Computed values

Cs₂AsBrCl₄ (Cm, No. 8) by DFT-HSE06 => calculated band gap 3.90 eV
Y₂Te₃ (R-3m, No. 166) by DFT-HSE06 => calculated band gap 1.51 eV
KTlPb₂S₃ (P2₁/m, No. 11) by DFT-HSE06 => calculated band gap 1.46 eV
NpCoB₄ (Pbam, No. 55) by DFT-PBEsol => calculated band gap 0.00 eV
Ba4TiSiO8 (F222) by DFT-r2SCAN => calculated band gap 3.00 eV
Pb₂TiTcO₆ (C2/m, No. 12) by DFT-HSE06 => calculated band gap 1.74 eV
SrZnBiH (P6₃mc, No. 186) by DFT-HSE06 => calculated band gap 1.02 eV
1T-PtS₂ by DFT-HSE06 => calculated band gap 1.23 eV [observed: band gap 0.95 eV (layer-type structure)]
CoMnVN3 (Cm) by DFT-r2SCAN => calculated band gap 0.43 eV
CoAl₂ (Fd-3m, No. 227) by DFT-r2SCAN => calculated band gap 0.00 eV
KAuF4 (Pm-3m) by DFT-HSE06 => calculated band gap 4.86 eV
BaNi₄Se₆ (C2/m, No. 12) by DFT-HSE06 => calculated band gap 0.48 eV
MoP₃S₂ (P-3m1, No. 164) by r²SCAN+rVV10 => calculated band gap 0.62 eV
MnPtO₄ (Cmmm, No. 65) by DFT-r2SCAN => calculated band gap 0.00 eV
NaLa3SnS3 (Pm-3m) by DFT-HSE06 => calculated band gap 0.00 eV
Cs₂CuAuBr₆ (I4/mmm, No. 139) by DFT-HSE06 => calculated band gap 0.87 eV
AlP (Pbca, No. 61) by DFT-HSE06 => calculated band gap 2.77 eV [observed: AlP (cubic, F-43m): band gap 2.4 eV (298 K)]
CaRh₂O₄ (Pnma, No. 62) by DFT-HSE06 => calculated band gap 2.75 eV
Cs₃LaF₆ (C2/m, No. 12) by DFT-HSE06 => calculated band gap 7.70 eV
AgBiTe₂ (P-3m1, No. 164) by DFT-HSE06 => calculated band gap 0.81 eV [observed: AgBiTe2 (rocksalt (B1), Fm-3m): band gap 0.3 eV]
Fr₃InCl₆ (R-3c, No. 167) by DD-RSH-CAM with spin-orbit coupling => calculated band gap 7.43 eV
KCd(NO2)3 (R3) by DFT-HSE06 => calculated band gap 4.14 eV
ScTh₂PSe₄ (C2/c, No. 15) by DFT-HSE06 => calculated band gap 1.32 eV
Cs2HgF4 (I4/mmm) by G0W0 with spin-orbit coupling => calculated band gap 4.79 eV